Simulation summary

When B3N2As (space group C222) is calculated with DFT (PBEsol), the hole mass (harmonic mean over directions) is 0.316 m_e, the shear modulus (Hill average) is 215.3 GPa, the Young's modulus (Hill average) is 500.3 GPa, the Poisson's ratio (Hill average) is 0.162 and the Vickers hardness (empirical estimate) is 32.52 GPa.
We ran DFT (PBEsol) on Mg2Zn4S5Se (space group P3m1) and found that its hole mass (harmonic mean over directions) is 0.427 m_e, its shear modulus (Hill average) is 25.99 GPa, its Young's modulus (Hill average) is 69.16 GPa, its elastic constant C11 is 106.2 GPa and its elastic constant C12 is 53.29 GPa.
When BaBi2O4 (barium bismuth oxide) (space group R-3m) is calculated with r²SCAN+rVV10, the hole mass (harmonic mean over directions) is 1.093 m_e.
We ran HSEsol+SOC on SnSiGe4N8 (space group Pm) (remark: doubtful) and found that its hole mass (harmonic mean over directions) is 1.949 m_e.
When Sr2GeSiN4 (space group I-4) is calculated with DFT (PBEsol), the hole mass (harmonic mean over directions) is 1.295 m_e, the shear modulus (Hill average) is 66.07 GPa, the Young's modulus (Hill average) is 168.9 GPa, the elastic constant C11 is 288.5 GPa and the elastic constant C12 is 74.77 GPa.
When BaNb2O6 (barium niobium oxide) (space group P4/mmm) is calculated with DFT (r2SCAN) (remark: doubtful), the hole mass (harmonic mean over directions) is 1.400 m_e.
When InAlBSb3 (space group Pmn21) is calculated with DFT (r2SCAN), the hole mass (harmonic mean over directions) is 0.085 m_e.
We ran r²SCAN+D4 on Cs2Al2Se3S (space group Pm) (remark: doubtful) and found that its hole mass (harmonic mean over directions) is 3.048 m_e.
When MgZnSe2 (magnesium zinc selenide) (space group I-42d) is calculated with PBEsol+D3, the hole mass (harmonic mean over directions) is 0.367 m_e, the shear modulus (Hill average) is 18.30 GPa, the Young's modulus (Hill average) is 50.06 GPa, the elastic constant C11 is 77.92 GPa, the elastic constant C12 is 55.48 GPa and the elastic constant C13 is 56.86 GPa.
We ran HLE17 on NaCaAt3 (space group P63/mmc) and found that its hole mass (harmonic mean over directions) is 1.157 m_e.
We ran DFT (PBEsol) on Cu2GeS3 (space group Cmc21) (remark: doubtful) and found that its hole mass (harmonic mean over directions) is 0.455 m_e.
We ran MS0 on KNaCdSnS4 (space group I-4) and found that its hole mass (harmonic mean over directions) is 1.085 m_e.
When GaAl2B2N5 (space group Cm) is calculated with DFT-LDA (remark: doubtful), the hole mass (harmonic mean over directions) is 0.838 m_e.
When Rb2MgZnF6 (space group Fm-3m) is calculated with DFT-LDA (remark: doubtful), the hole mass (harmonic mean over directions) is 4.618 m_e.
We ran DFT-LDA on Ca2SeH2 (space group I4/mmm) and found that its hole mass (harmonic mean over directions) is 0.675 m_e.
When Cu2MgSiSeSTe2 (space group Cm) is calculated with DFT (PBEsol) (remark: doubtful), the hole mass (harmonic mean over directions) is 0.328 m_e.
When CaGe4O9 (space group C2) is calculated with DFT (PBEsol) (remark: doubtful), the hole mass (harmonic mean over directions) is 3.900 m_e.
We ran DFT (r2SCAN) on CaAg2GeS4 (space group I222) and found that its hole mass (harmonic mean over directions) is 0.411 m_e.
We ran DFT (r2SCAN) on CsK3Zn2Se4 (cesium potassium zinc selenide) (space group Cm) (remark: doubtful) and found that its hole mass (harmonic mean over directions) is 1.653 m_e.
We ran DFT (PBEsol) on Mg3HgSSe3 (space group Amm2) and found that its hole mass (harmonic mean over directions) is 0.375 m_e, its shear modulus (Hill average) is 15.21 GPa, its Young's modulus (Hill average) is 41.46 GPa, its highest zone-centre vibration of the computed cell is 325.6 cm⁻¹, its Poisson's ratio (Hill average) is 0.363 and its longitudinal speed of sound in a polycrystal is 4.027 km/s.
When Cd4HgSe2Te3 (space group Imm2) is calculated with r²SCAN+rVV10, the hole mass (harmonic mean over directions) is 0.158 m_e.
We ran DFT (PBEsol) on Na2S3 (sodium sulfide) (space group Fdd2) and found that its hole mass (harmonic mean over directions) is 1.981 m_e.
We ran DFT-LDA on Li2ThGeSe2S2 (space group P2/m) and found that its hole mass (harmonic mean over directions) is 0.299 m_e, its shear modulus (Hill average) is 26.55 GPa, its Young's modulus (Hill average) is 67.52 GPa, its highest zone-centre vibration of the computed cell is 319.9 cm⁻¹, its Poisson's ratio (Hill average) is 0.272 and its longitudinal speed of sound in a polycrystal is 3.978 km/s.
We ran DFT (r2SCAN) on Ba2GaVO6 (barium gallium vanadium oxide) (space group Fm-3m) (remark: doubtful) and found that its hole mass (harmonic mean over directions) is 1.361 m_e.